With HSE06 (partly with r²SCAN force constants) + T-matrix and Boltzmann transport, we obtain for a Si-on-Ga substitution in ZnInGaO4 (R3m) (ordered model, q = +1, n_def = 1×10²⁰ cm⁻³, T = 300 K, BTE-RTA without phonon-carrier scattering) (remark: the same calculation in r2SCAN missed its lab check on dopants that give free carriers; the defect's scattering is probably a little low; the real, disordered material conducts heat much less well) a MFP at the 50% point of the phonon thermal conductivity accumulation function of 150 nm.